Relaxed structures from a DFT study of pyridine adsorbed on bare IrO2(110)

They can include metastable forms and reference structures, such as a clean host or a free molecule. Learned potentials proposed many of the starting structures, and made any amorphous part.

A slab (C5H5Ir36NO72), relaxed in r2SCAN+rVV10 with the first 36 atoms held:
119
Lattice="11.395 0 0 -4.3741 10.5221 0 0 0 30" pbc="T T F"
O 0 0 5
O 8.767 1.754 5
O 6.139 3.507 5
O 3.51 5.261 5
O 0.882 7.015 5
O -1.746 8.768 5
O 2.398 0.747 6.21
Ir 4.383 0.877 6.21
Ir 10.081 0.877 6.21
O 6.369 1.006 6.21
O -0.23 2.501 6.21
Ir 1.755 2.631 6.21
Ir 7.453 2.631 6.21
O 3.741 2.76 6.21
O 8.537 4.255 6.21
Ir -0.873 4.384 6.21
Ir 4.824 4.384 6.21
O 1.113 4.513 6.21
O 5.908 6.008 6.21
Ir 2.196 6.138 6.21
Ir 7.894 6.138 6.21
O -1.516 6.267 6.21
O 3.28 7.762 6.21
Ir -0.432 7.891 6.21
Ir 5.266 7.891 6.21
O 7.251 8.021 6.21
O 0.652 9.516 6.21
Ir -3.06 9.645 6.21
Ir 2.638 9.645 6.21
O 4.623 9.774 6.21
O 0 0 7.419
O 8.767 1.754 7.419
O 6.139 3.507 7.419
O 3.51 5.261 7.419
O 0.882 7.015 7.419
O -1.746 8.768 7.419
O 4.277 0.709 8.127
O 1.616 2.425 8.123
O -1.009 4.181 8.124
O 7.757 5.929 8.122
O 5.15 7.726 8.128
O 2.496 9.433 8.123
O 6.743 1.554 9.288
Ir 3.026 1.692 9.338
O 4.112 3.317 9.284
Ir 0.399 3.446 9.341
O 1.485 5.07 9.279
Ir 9.167 5.199 9.34
O -1.144 6.824 9.279
Ir 6.54 6.952 9.337
O 7.624 8.578 9.28
Ir 3.901 8.712 9.345
O 4.986 10.332 9.285
Ir 1.289 10.451 9.345
O 1.943 0.067 9.438
Ir 8.724 1.691 9.369
O -0.685 1.82 9.446
Ir 6.096 3.441 9.372
O 8.081 3.573 9.445
Ir 3.469 5.197 9.369
O 5.455 5.327 9.441
Ir 0.841 6.951 9.366
O 2.828 7.079 9.43
Ir -1.789 8.705 9.367
O 0.195 8.834 9.426
Ir 6.977 10.458 9.37
O 5.328 7.983 10.55
O 4.435 0.954 10.551
O 1.809 2.71 10.555
O -0.811 4.477 10.559
O 7.947 6.22 10.555
O 2.609 9.603 10.574
O 8.671 1.617 11.32
O 6.042 3.367 11.325
O 3.419 5.121 11.323
O 0.789 6.868 11.318
O -1.844 8.628 11.32
O 6.931 10.382 11.322
Ir 5.165 7.734 12.449
O 2.297 0.601 12.532
Ir 4.277 0.727 12.451
Ir 9.983 0.73 12.542
O -0.329 2.356 12.529
Ir 1.652 2.479 12.46
O 8.439 4.106 12.53
Ir -0.976 4.231 12.463
O 5.809 5.86 12.533
Ir 7.791 5.983 12.459
O 3.193 7.605 12.523
Ir -0.534 7.737 12.541
O 0.541 9.368 12.495
O 6.259 0.865 12.588
Ir 7.349 2.481 12.553
O 3.639 2.607 12.603
Ir 4.722 4.231 12.557
O 1.013 4.364 12.597
Ir 2.098 5.987 12.552
O -1.618 6.117 12.596
O 7.149 7.867 12.6
Ir -3.163 9.492 12.555
Ir 2.539 9.499 12.561
O 4.532 9.627 12.553
O 8.677 1.614 13.718
O 6.055 3.38 13.722
O 3.417 5.126 13.722
O 0.787 6.876 13.715
O -1.819 8.645 13.722
O 6.917 10.38 13.723
N 2.516 9.462 14.615
H 0.452 9.249 14.717
H 4.576 9.679 14.742
C 1.357 9.355 15.296
C 3.665 9.566 15.312
C 1.316 9.355 16.676
C 3.688 9.557 16.693
H 0.355 9.264 17.165
H 4.641 9.646 17.195
C 2.497 9.455 17.395
H 2.49 9.454 18.477

A slab (C5H5Ir36NO72), relaxed in r2SCAN+rVV10 with the first 36 atoms held:
119
Lattice="11.395 0 0 -4.3741 10.5221 0 0 0 30" pbc="T T F"
O 0 0 5
O 8.767 1.754 5
O 6.139 3.507 5
O 3.51 5.261 5
O 0.882 7.015 5
O -1.746 8.768 5
O 2.398 0.747 6.21
Ir 4.383 0.877 6.21
Ir 10.081 0.877 6.21
O 6.369 1.006 6.21
O -0.23 2.501 6.21
Ir 1.755 2.631 6.21
Ir 7.453 2.631 6.21
O 3.741 2.76 6.21
O 8.537 4.255 6.21
Ir -0.873 4.384 6.21
Ir 4.824 4.384 6.21
O 1.113 4.513 6.21
O 5.908 6.008 6.21
Ir 2.196 6.138 6.21
Ir 7.894 6.138 6.21
O -1.516 6.267 6.21
O 3.28 7.762 6.21
Ir -0.432 7.891 6.21
Ir 5.266 7.891 6.21
O 7.251 8.021 6.21
O 0.652 9.516 6.21
Ir -3.06 9.645 6.21
Ir 2.638 9.645 6.21
O 4.623 9.774 6.21
O 0 0 7.419
O 8.767 1.754 7.419
O 6.139 3.507 7.419
O 3.51 5.261 7.419
O 0.882 7.015 7.419
O -1.746 8.768 7.419
O 4.244 0.672 8.122
O 1.619 2.427 8.124
O -1.01 4.176 8.122
O 7.779 5.973 8.128
O 5.124 7.679 8.123
O 2.531 9.478 8.127
O 6.74 1.563 9.284
Ir 3.027 1.692 9.341
O 4.113 3.316 9.279
Ir 0.4 3.445 9.341
O 1.484 5.07 9.279
Ir 9.168 5.199 9.337
O -1.143 6.824 9.28
Ir 6.529 6.958 9.345
O 7.614 8.578 9.286
Ir 3.917 8.697 9.345
O 4.997 10.323 9.288
Ir 1.28 10.46 9.337
O 1.943 0.067 9.446
Ir 8.724 1.688 9.372
O -0.685 1.819 9.445
Ir 6.097 3.444 9.369
O 8.083 3.574 9.442
Ir 3.469 5.197 9.366
O 5.456 5.325 9.429
Ir 0.839 6.951 9.367
O 2.823 7.08 9.426
Ir -1.79 8.704 9.37
O 0.197 8.835 9.438
Ir 6.978 10.459 9.369
O 7.956 6.229 10.55
O 4.437 0.955 10.555
O 1.817 2.723 10.559
O -0.82 4.466 10.555
O 5.237 7.849 10.574
O 2.689 9.722 10.551
O 8.671 1.613 11.325
O 6.047 3.367 11.323
O 3.418 5.114 11.319
O 0.785 6.874 11.321
O -1.835 8.628 11.322
O 6.925 10.385 11.32
Ir 7.793 5.979 12.449
O 2.3 0.602 12.53
Ir 4.28 0.725 12.46
O -0.328 2.352 12.531
Ir 1.653 2.477 12.464
O 8.438 4.106 12.534
Ir -0.976 4.228 12.459
O 5.822 5.851 12.523
Ir 2.095 5.983 12.542
O 3.169 7.614 12.496
O 0.551 9.369 12.532
Ir -3.158 9.498 12.542
Ir 2.531 9.495 12.451
Ir 9.977 0.727 12.553
O 6.267 0.852 12.603
Ir 7.35 2.477 12.557
O 3.641 2.61 12.598
Ir 4.726 4.233 12.552
O 1.01 4.363 12.596
O -1.618 6.113 12.6
Ir -0.534 7.738 12.555
Ir 5.168 7.745 12.561
O 7.161 7.873 12.552
O 4.514 9.633 12.588
O 8.683 1.626 13.722
O 6.045 3.371 13.722
O 3.415 5.122 13.716
O 0.809 6.89 13.722
O -1.85 8.626 13.723
O 6.931 10.381 13.718
N 5.148 7.707 14.616
H 3.084 7.503 14.718
H 7.209 7.92 14.74
C 3.99 7.601 15.297
C 6.299 7.803 15.31
C 3.951 7.589 16.678
C 6.324 7.784 16.692
H 2.991 7.498 17.167
H 7.279 7.866 17.193
C 5.134 7.678 17.395
H 5.128 7.665 18.477

A slab (C5H5Ir36NO72), relaxed in r2SCAN+rVV10 with the first 36 atoms held:
119
Lattice="11.395 0 0 -4.3741 10.5221 0 0 0 30" pbc="T T F"
O 0 0 5
O 8.767 1.754 5
O 6.139 3.507 5
O 3.51 5.261 5
O 0.882 7.015 5
O -1.746 8.768 5
O 2.398 0.747 6.21
Ir 4.383 0.877 6.21
Ir 10.081 0.877 6.21
O 6.369 1.006 6.21
O -0.23 2.501 6.21
Ir 1.755 2.631 6.21
Ir 7.453 2.631 6.21
O 3.741 2.76 6.21
O 8.537 4.255 6.21
Ir -0.873 4.384 6.21
Ir 4.824 4.384 6.21
O 1.113 4.513 6.21
O 5.908 6.008 6.21
Ir 2.196 6.138 6.21
Ir 7.894 6.138 6.21
O -1.516 6.267 6.21
O 3.28 7.762 6.21
Ir -0.432 7.891 6.21
Ir 5.266 7.891 6.21
O 7.251 8.021 6.21
O 0.652 9.516 6.21
Ir -3.06 9.645 6.21
Ir 2.638 9.645 6.21
O 4.623 9.774 6.21
O 0 0 7.419
O 8.767 1.754 7.419
O 6.139 3.507 7.419
O 3.51 5.261 7.419
O 0.882 7.015 7.419
O -1.746 8.768 7.419
O 4.253 0.679 8.123
O 1.641 2.462 8.126
O -0.986 4.225 8.14
O 7.784 5.96 8.131
O 5.16 7.737 8.125
O 2.504 9.446 8.123
O 6.745 1.567 9.278
Ir 3.034 1.697 9.338
O 4.117 3.323 9.281
O 1.485 5.073 9.296
O -1.145 6.823 9.305
Ir 6.544 6.96 9.339
O 7.627 8.581 9.292
Ir 3.913 8.714 9.341
O 5 10.339 9.284
Ir 1.286 10.464 9.34
O 1.949 0.072 9.436
Ir 8.731 1.695 9.361
O -0.677 1.825 9.429
Ir 0.402 3.452 9.353
Ir 6.099 3.45 9.358
O 8.084 3.576 9.405
Ir 3.472 5.202 9.37
Ir 9.168 5.203 9.367
O 5.455 5.336 9.419
Ir 0.844 6.954 9.368
O 2.83 7.087 9.436
Ir -1.785 8.709 9.368
O 0.201 8.838 9.441
Ir 6.984 10.464 9.372
O 4.446 0.97 10.554
O 1.812 2.71 10.558
O -0.852 4.365 10.598
O 7.852 6.144 10.568
O 5.325 7.977 10.559
O 2.699 9.736 10.556
O 8.681 1.598 11.308
O 6.029 3.365 11.303
O 3.434 5.131 11.324
O 0.819 6.892 11.316
O -1.829 8.657 11.317
O 6.938 10.397 11.329
O 8.428 4.099 12.265
O 2.305 0.633 12.516
Ir 4.288 0.744 12.46
Ir 1.652 2.512 12.466
Ir 7.351 2.479 12.504
Ir 7.83 5.976 12.526
O -1.584 6.168 12.452
O 3.218 7.632 12.515
Ir 5.203 7.745 12.468
Ir -0.499 7.779 12.525
O 0.58 9.396 12.525
Ir 2.562 9.506 12.463
Ir 9.997 0.744 12.557
O 6.274 0.861 12.607
O -0.32 2.379 12.598
O 3.643 2.631 12.591
Ir 4.742 4.249 12.554
Ir -0.98 4.285 12.577
O 1.038 4.396 12.642
O 5.834 5.867 12.561
Ir 2.127 6.01 12.551
Ir -3.146 9.521 12.557
O 4.552 9.63 12.595
O 7.183 7.882 12.666
O 8.665 1.629 13.701
O 6.084 3.38 13.695
O 3.448 5.155 13.726
O 0.836 6.94 13.708
O -1.773 8.707 13.71
O 6.952 10.414 13.731
H 8.707 3.494 14.471
N 8.448 5.598 14.509
C 9.227 4.435 14.579
C -0.86 4.476 15.055
H -0.327 3.541 15.195
C -2.529 6.648 15.205
H 8.223 7.517 15.194
C -0.386 5.675 15.658
C -1.28 6.695 15.849
H 0.629 5.737 16.024
H -1.002 7.604 16.364

A slab (C5H5Ir36NO72), relaxed in rev-vdW-DF2 with the first 36 atoms held:
119
Lattice="11.4679 0 0 -4.4021 10.5894 0 0 0 30.192" pbc="T T F"
O 0 0 5.032
O 8.823 1.765 5.032
O 6.178 3.529 5.032
O 3.533 5.295 5.032
O 0.888 7.06 5.032
O -1.757 8.824 5.032
O 2.413 0.752 6.25
Ir 4.411 0.883 6.25
Ir 10.146 0.883 6.25
O 6.41 1.012 6.25
O -0.232 2.517 6.25
Ir 1.766 2.648 6.25
Ir 7.501 2.648 6.25
O 3.765 2.778 6.25
O 8.592 4.282 6.25
Ir -0.879 4.412 6.25
Ir 4.855 4.412 6.25
O 1.12 4.542 6.25
O 5.946 6.046 6.25
Ir 2.21 6.177 6.25
Ir 7.944 6.177 6.25
O -1.526 6.307 6.25
O 3.301 7.812 6.25
Ir -0.435 7.941 6.25
Ir 5.3 7.941 6.25
O 7.297 8.072 6.25
O 0.656 9.577 6.25
Ir -3.08 9.707 6.25
Ir 2.655 9.707 6.25
O 4.653 9.837 6.25
O 0 0 7.467
O 8.823 1.765 7.467
O 6.178 3.529 7.467
O 3.533 5.295 7.467
O 0.888 7.06 7.467
O -1.757 8.824 7.467
O 4.269 0.654 8.195
O 1.605 2.407 8.188
O -1.038 4.173 8.19
O 7.785 5.935 8.188
O 5.143 7.722 8.195
O 2.49 9.46 8.192
O 6.773 1.547 9.336
O 4.127 3.32 9.33
O 1.483 5.085 9.325
O -1.163 6.85 9.325
O 7.66 8.615 9.325
O 5.007 10.38 9.333
Ir 3.034 1.684 9.405
Ir 8.768 1.683 9.432
Ir 0.39 3.449 9.407
Ir 6.123 3.446 9.435
Ir 3.48 5.212 9.432
Ir 9.214 5.213 9.407
Ir 0.834 6.977 9.429
Ir 6.569 6.978 9.404
Ir -1.812 8.743 9.429
Ir 3.916 8.748 9.415
Ir 1.284 10.502 9.414
Ir 7.01 10.507 9.433
O 1.942 0.048 9.523
O -0.702 1.813 9.529
O 8.121 3.577 9.528
O 5.477 5.342 9.526
O 2.833 7.104 9.514
O 0.183 8.87 9.511
O 4.455 0.953 10.622
O 1.814 2.718 10.627
O -0.825 4.492 10.63
O 7.993 6.249 10.627
O 5.358 8.022 10.62
O 2.619 9.656 10.656
O 8.708 1.599 11.397
O 6.063 3.36 11.403
O 3.422 5.122 11.401
O 0.774 6.88 11.396
O -1.876 8.653 11.398
O 6.958 10.421 11.399
Ir 4.28 0.698 12.545
Ir 5.178 7.746 12.543
O 2.292 0.576 12.644
Ir 10.026 0.702 12.628
O -0.35 2.342 12.643
Ir 1.64 2.461 12.558
Ir 7.375 2.463 12.64
O 8.475 4.103 12.644
Ir -1.004 4.224 12.561
Ir 4.73 4.223 12.644
O 5.829 5.867 12.647
Ir 2.089 5.99 12.638
Ir 7.82 5.985 12.557
O 3.197 7.62 12.622
Ir -0.56 7.751 12.627
O 0.522 9.399 12.597
Ir -3.205 9.518 12.642
O 4.539 9.65 12.646
O 6.274 0.834 12.688
O 3.637 2.585 12.708
O 0.995 4.354 12.703
O -1.652 6.118 12.699
O 7.171 7.878 12.703
Ir 2.535 9.526 12.653
O 8.709 1.586 13.811
O 6.071 3.364 13.817
O 3.416 5.124 13.816
O 0.77 6.885 13.808
O -1.854 8.664 13.815
O 6.938 10.409 13.816
N 2.519 9.477 14.719
H 0.44 9.296 14.833
H 4.596 9.665 14.837
C 1.358 9.376 15.409
C 3.68 9.555 15.412
C 1.328 9.353 16.796
C 3.711 9.524 16.799
H 0.363 9.268 17.294
H 4.677 9.592 17.299
C 2.52 9.423 17.511
H 2.521 9.402 18.601

A slab (C5H5Ir36NO72), relaxed in vdW-DF2 with the first 36 atoms held:
119
Lattice="11.7722 0 0 -4.5189 10.8703 0 0 0 30.993" pbc="T T F"
O 0 0 5.166
O 9.057 1.812 5.166
O 6.342 3.623 5.166
O 3.626 5.435 5.166
O 0.911 7.247 5.166
O -1.804 9.058 5.166
O 2.477 0.772 6.416
Ir 4.528 0.906 6.416
Ir 10.415 0.906 6.416
O 6.58 1.039 6.416
O -0.238 2.584 6.416
Ir 1.813 2.718 6.416
Ir 7.7 2.718 6.416
O 3.865 2.851 6.416
O 8.82 4.396 6.416
Ir -0.902 4.529 6.416
Ir 4.984 4.529 6.416
O 1.15 4.662 6.416
O 6.104 6.207 6.416
Ir 2.269 6.341 6.416
Ir 8.155 6.341 6.416
O -1.566 6.474 6.416
O 3.389 8.019 6.416
Ir -0.446 8.152 6.416
Ir 5.44 8.152 6.416
O 7.491 8.287 6.416
O 0.674 9.831 6.416
Ir -3.161 9.964 6.416
Ir 2.725 9.964 6.416
O 4.776 10.098 6.416
O 0 0 7.665
O 9.057 1.812 7.665
O 6.342 3.623 7.665
O 3.626 5.435 7.665
O 0.911 7.247 7.665
O -1.804 9.058 7.665
O 4.411 0.713 8.42
O 1.677 2.514 8.412
O -1.037 4.327 8.414
O 8.019 6.137 8.412
O 5.305 7.968 8.421
O 2.585 9.755 8.42
O 6.967 1.61 9.611
O 4.25 3.429 9.604
O 1.536 5.24 9.601
O -1.181 7.052 9.6
O 7.877 8.864 9.6
O 5.154 10.677 9.609
Ir 3.13 1.751 9.663
Ir 9.016 1.751 9.688
Ir 0.415 3.564 9.666
Ir 6.3 3.561 9.691
Ir 3.586 5.374 9.688
Ir 9.473 5.375 9.666
Ir 0.871 7.185 9.686
Ir 6.757 7.186 9.664
Ir -1.845 8.998 9.685
Ir 4.034 9.005 9.678
Ir 1.335 10.803 9.677
Ir 7.212 10.809 9.688
O 2.01 0.073 9.76
O -0.704 1.886 9.766
O 8.352 3.697 9.766
O 5.638 5.509 9.764
O 2.923 7.318 9.755
O 0.205 9.13 9.752
O 4.573 0.979 10.918
O 1.862 2.791 10.923
O -0.847 4.612 10.926
O 8.205 6.415 10.922
O 5.499 8.233 10.918
O 2.703 9.932 10.957
O 8.972 1.691 11.708
O 6.255 3.498 11.714
O 3.543 5.306 11.713
O 0.825 7.111 11.707
O -1.896 8.93 11.708
O 7.174 10.746 11.71
Ir 4.429 0.772 12.897
Ir 1.719 2.58 12.91
Ir -0.996 4.39 12.914
Ir 8.062 6.199 12.91
Ir 5.351 8.006 12.896
O 2.388 0.645 13.007
Ir 10.327 0.775 12.98
O 6.474 0.912 13.041
O -0.324 2.457 13.004
Ir 7.605 2.583 12.993
O 8.734 4.265 13.007
Ir 4.891 4.39 12.998
O 6.018 6.077 13.01
Ir 2.179 6.202 12.992
O 3.317 7.875 12.989
Ir -0.542 8.01 12.979
O 0.567 9.703 12.964
Ir -3.255 9.825 12.995
Ir 2.635 9.832 13.008
O 4.697 9.959 13.012
O 3.768 2.708 13.064
O 1.055 4.523 13.06
O -1.662 6.333 13.056
O 7.396 8.141 13.061
O 8.975 1.683 14.187
O 6.264 3.504 14.193
O 3.54 5.312 14.193
O 0.824 7.121 14.185
O -1.872 8.942 14.191
O 7.158 10.741 14.192
N 2.617 9.807 15.149
H 0.55 9.543 15.265
H 4.68 10.075 15.285
C 1.452 9.669 15.838
C 3.774 9.95 15.851
C 1.414 9.673 17.229
C 3.795 9.953 17.242
H 0.46 9.557 17.721
H 4.744 10.073 17.745
C 2.601 9.816 17.949
H 2.594 9.819 19.031
